Simulation summary

With r²SCAN, we obtain for substitutional Ta on the Ga site (TaGa) in AsGa (net spin 0 μB at charge +2 and 1 μB at charge +1) a total mass-weighted distortion ΔQ (+2/+1) of 1.33 amu^½ Å and a max. atomic displacement, +2/+1 of 0.04 Å.
Calculations on an O atom (bonded to 3 In and 1 Ga at 1.87 to 2.30 Å) in amorphous In-Ga-Zn oxide (In:Ga:Zn = 3:2:1) (defect-free, quenched sample 4) with r²SCAN (remark: such values missed their lab check; a learned potential made the glass) yield a ¹⁷O quadrupole coupling C_Q (eQV_zz/h) of 2.64 MHz and an asymmetry ηQ of the quadrupole coupling tensor of 0.34.
Calculations on the As-Mn pair (AsN–MnGa) in GaN (charge -1, spin 5/2, about C3v symmetry, nucleus: Ga with 4 N at 1.90 to 1.96 Å, 3.23 Å from the atom with the most spin, mean of 6 alike) with HSE (remark: the isotropic part lacks core polarization) yield a gallium-69 hyperfine parameter along the principal axis of weakest coupling of 11.2 MHz, a middle principal value of A(⁶⁹Ga) by magnitude of 11.8 MHz and a largest-magnitude principal value of the ⁶⁹Ga hyperfine tensor of 13.5 MHz.
Calculations on C on N's site next to Mg on Al's site in wurtzite AlN (P63mc) (charge -1, spin 1/2, about C3v symmetry, nucleus: Al with 4 N at 1.88 to 1.90 Å, 4.25 Å from the atom with the most spin, mean of 6 alike) with r2SCAN on HSE06 geometries yield an aluminum-27 nuclear quadrupole coupling eQV_zz/h of 1.81 MHz and a Voronoi spin population of the atom of 0.002 electrons.